First-principles data

In₃GaSe₂S₂ [P3m1]
functional: PET-MAD-S 1.6+D3(BJ) (machine-learned potential)
compression modulus: 32 GPa

WAg [Cmmm], 7.5 GPa
functional: PET-OMAD-S (machine-learned potential)
atomic volume: 15 Å³/atom

Mo2Se2TeS, sheet
functional: CHGNet 0.3.0 (machine-learned potential)
remark: without LO-TO splitting
highest Γ-point phonon frequency: 268 cm^-1

Ba₂TiRuO₆ [P4/mmm], -1% (001) biaxial strain
functional: PBEsol
out-of-plane strain normal to (001): 0.703 %

Pb₂LaTaO₆ [C2/m]
functional: PBE
harmonic mean of the directional hole effective masses: 0.833 m₀

Hf₂Ti₃C₅ [R-3m], -1% (0001) biaxial strain
functional: PET-MAD-S 1.6 (machine-learned potential)
atomic volume: 11 Å³/atom

IrCoNi₂Si₈ [P2/m]
functional: MS2
average DOS within approximately ±0.4 eV of the Fermi level: 0.206 states/eV per atom

CuPt-ordered GaAlAs2 [R3m]
functional: SevenNet-0 (machine-learned potential)
shear modulus (VRH average): 30.12 GPa
VRH-averaged elastic modulus E: 77.94 GPa
isotropic Poisson ratio (VRH): 0.294
empirically estimated Vickers hardness: 4.548 GPa
longitudinal acoustic velocity (polycrystalline average): 4.881 km/s
vt (polycrystal): 2.638 km/s